Simulation summary

Crystal & Space group & Functional & Result \\
\hline
Co3AgAl4 & P3m1 & rVV10 & lowest optical phonon at the zone centre (negative if imaginary) 42.07 cm⁻¹ \\
Ba₂NbO₄ & I4/mmm & LDA & volume 15 Å³ per atom \\
Cr₂ZnN & P6₃/mmc & LAK & calculated band gap 0.0 eV \\
Mg₂InSbO₆ & R3 & PBEsol+D3(BJ) & volume 11 Å³ per atom \\